Simulation summary

crystal & symmetry & theory & result \\
\hline
Hf2PdPt5 & Pbam & r²SCAN & Hf-site V$_{zz}$ -1.70 ×10²¹ V/m²; η of the EFG at Hf 0.30; modulus of the hafnium nuclear quadrupole coupling e²Qq/h 139 MHz; highest zero-field quadrupole resonance frequency of the Hf nuclei 29.4 MHz; Pd-site V$_{zz}$ -6.30 ×10²¹ V/m²; η of the EFG at Pd 0.05 \\
C$_{14}$H$_{26}$CdN$_{2}$O$_{12}$ & P$\bar{1}$ & r2SCAN+rVV10 & N-site V$_{zz}$ -7.36 ×10²¹ V/m²; η of the EFG at N 0.21; modulus of the nitrogen nuclear quadrupole coupling e²Qq/h 3.64 MHz; highest zero-field quadrupole resonance frequency of the N nuclei 2.92 MHz; Cd-site V$_{zz}$ 7.48 ×10²¹ V/m²; η of the EFG at Cd 0.66 \\
SrMn3(PO4)3 & Imma & r2SCAN+U & Sr-site V$_{zz}$ 3.73 ×10²¹ V/m²; η of the EFG at Sr 0.70; modulus of the strontium nuclear quadrupole coupling e²Qq/h 27.5 MHz; highest zero-field quadrupole resonance frequency of the Sr nuclei 4.40 MHz \\
Ti$_{5}$NbC$_{5}$ & C2/m & r²SCAN & Nb-site V$_{zz}$ 1.53 ×10²¹ V/m²; η of the EFG at Nb 0.02; modulus of the niobium nuclear quadrupole coupling e²Qq/h 11.8 MHz; highest zero-field quadrupole resonance frequency of the Nb nuclei 1.97 MHz \\
PdIrTe6 & R-3 & r2SCAN+rVV10 & Pd-site V$_{zz}$ -1.89 ×10²¹ V/m²; η of the EFG at Pd 0.00; modulus of the palladium nuclear quadrupole coupling e²Qq/h 30.1 MHz; highest zero-field quadrupole resonance frequency of the Pd nuclei 9.03 MHz; Te-site V$_{zz}$ -17.0 ×10²¹ V/m²; η of the EFG at Te 0.44 \\
B3H12Li2Rb & P6222 & r²SCAN & Rb-site V$_{zz}$ 2.46 ×10²¹ V/m²; η of the EFG at Rb 0.71; modulus of the rubidium nuclear quadrupole coupling e²Qq/h 7.93 MHz; highest zero-field quadrupole resonance frequency of the Rb nuclei 4.28 MHz; Li-site V$_{zz}$ -0.101 ×10²¹ V/m²; η of the EFG at Li 0.86 \\
Zr$_{5}$Cr & C2/m & r²SCAN & Cr-site V$_{zz}$ 0.68 ×10²¹ V/m²; η of the EFG at Cr 0.58; modulus of the chromium nuclear quadrupole coupling e²Qq/h 2.48 MHz; highest zero-field quadrupole resonance frequency of the Cr nuclei 1.31 MHz \\
CaZn$_{2}$AlSi & Imm2 & r²SCAN & Ca-site V$_{zz}$ 1.06 ×10²¹ V/m²; η of the EFG at Ca 0.08; modulus of the calcium nuclear quadrupole coupling e²Qq/h 1.04 MHz; highest zero-field quadrupole resonance frequency of the Ca nuclei 0.224 MHz; Al-site V$_{zz}$ -1.75 ×10²¹ V/m²; η of the EFG at Al 0.29 \\